Computed values

At the r²SCAN's bands with HSE06's correction to the gap (with spin-orbit coupling) level, Au3NbTe4 (P-43m) (temperature: 900, carriers: electrons, doping: 19) shows a bandgap calculated with spin–orbit coupling (SOC) of 1.48 eV.
At the r²SCANh level, HgZn4Si5As10 (I-4) shows a bandgap calculated with spin–orbit coupling (SOC) of 1.81 eV, a density of 5.14 g cm⁻³ and a signed distance to the hull of all other phases (positive above) of 9 meV/atom.
At the derived from HSE06 and from r²SCAN's bands fitted to HSE06's (with spin-orbit coupling) level, boric oxide-I shows a bandgap calculated with spin–orbit coupling (SOC) of 8.45 eV. In experiments on it, the band gap is 9.0 eV (α, hexagonal).
According to derived from HSE06 and from r²SCAN's bands fitted to HSE06's (with spin-orbit coupling), GeSiBr (P-3m1) (temperature: 300, bands: hse06, carriers: electrons, doping: 19) has a bandgap calculated with spin–orbit coupling (SOC) of 1.19 eV.